First-principles data

Sn5Te7 [P-3m1] was studied in MVS, where its D(E) averaged from about 0.4 eV below to about 0.4 eV above EF equals 0.411 states/eV per atom.

Within r2SCAN, Al2Ba3Ge2(100) [#71] (8.6 Å film) is found to have an average nearest-neighbor distance of 2.909 Å, a film thickness (nucleus to nucleus) of 7.368 Å and a shortest interatomic distance of 2.446 Å.

Within r2SCAN, titanium at the hafnium position (site 1 of 2) in Hf4C2SbAs [#187] (1 in 16) is found to have a D(E) averaged from about 0.4 eV below to about 0.4 eV above EF of 0.412 states/eV per atom.

Within PET-OMAD-S (machine-learned potential), Mg6SiCTe2 [Fm-3m] is found to have a Debye characteristic temperature from elastic data of 337.8 K.

Within vdW-DF3-opt1, InRh2Y2 [#71] is found to have a D(E) averaged from about 0.2 eV below to about 0.2 eV above EF of 0.626 states/eV per atom.

SnNiSb [#31] was studied in HSE06, where its D(E) averaged from about 0.2 eV below to about 0.2 eV above EF equals 0.242 states/eV per atom.

Within HSE06, a neutral Ti vacancy in TiMnO4 [Cccm] (36-atom cell) (remark: doubtful) is found to have a net μ_spin per cell of 14 μB and a highest spin magnetic moment among all atomic sites of 2.738 μB.

GaScO3(001) [#15] (7.9 Å film) was studied in PBEsol, where its specific surface energy equals 1.35 J/m2.

Al2C [P63/mmc] was studied in r2SCAN, where its a-axis lattice constant equals 3.121 Å, its c-axis lattice parameter equals 9.332 Å, its D_calc equals 2.783 g/cc, its average nearest-neighbor distance equals 2.072 Å and its shortest interatomic distance equals 2.072 Å.

Within r2SCAN, Pb substituting for Ga (site 1 of 2) in InGaAlP3 [Pm] (1 in 4) (remark: doubtful) is found to have a calculated largest gap near EF of 0.446 eV.

Within LDA, a neutral As vacancy in MgAg2AsS4 [I-4] (32-atom cell, from the pure elements) (remark: doubtful: it includes the strain energy of another functional's geometry) is found to have a defect formation energy of 2.86 eV.

Within HSE06, Ni2ScGe3 [#69] is found to have a D(E) averaged from about 0.4 eV below to about 0.4 eV above EF of 0.377 states/eV per atom.

Within HISS, the (100) surface of SrAg2Al2 [I4/mmm] (4.3 Å film) (remark: doubtful) is found to have a D(E) averaged from about 0.2 eV below to about 0.2 eV above EF of 0.536 states/eV per atom.

AlPtMo3Nb3 [#146] was studied in r2SCAN, where its D(E) averaged from about 0.4 eV below to about 0.4 eV above EF equals 1.020 states/eV per atom.

Neutral antisite germanium on the titanium sublattice in Ni6TiGe [#123] (32-atom cell) was studied in HSE06, where its D(E) averaged from about 0.4 eV below to about 0.4 eV above EF equals 0.303 states/eV per atom.

The (100) surface of Rh2Pt [I4/mmm] (8.1 Å film) was studied in PBEsol, where its vacuum work function equals 4.99 eV.